Experimentally, Sb2Te3 (tetradymite, R-3m) has a band gap of 0.3 eV (298 K). According to r2SCANh, Sb2Te3 (C2/m) has a theoretical band gap of 0.6 eV.
At the DFT-HSE06 level, the (010) Sc3SiSe2 surface (Immm) (d_slab = 10.8 Å) shows a theoretical band gap of 0.0 eV.